## amorphous oxide of Ga and Zn in the atomic ratio 5:1, O atom (bonded to 3 Ga; 3.15 Å from the defect) at interstitial H (charge -1; as H on metal; nearest metals Ga at 1.6 Å, Ga at 2.6 Å, Ga at 2.7 Å, Ga at 2.8 Å and Zn at 2.9 Å)
LAK on r2SCAN geometries results
remark: such values missed their lab check; a learned potential made the glass; usually not the lowest form at this charge
quadrupole coupling C_Q of ¹⁷O: 4.11 MHz

## NH2O⁻-mediated Si–Ge bond scission in the SiGe model cluster SiH(GeH3)2-GeH3 in water, microsolvated by 3 extra waters, 1 mol/L etchant, associative route
LC-ωPBE-D3(BJ)/SMD//B3LYP-D4 results
remark: this method missed its lab check; the change with temperature is unreliable; ωB97M-V's barriers for Ge and SiGe are far above those from measured etch rates
log10 of the Eyring rate per bond in s⁻¹ (80 °C, 1 mol/L of etchant): -0.1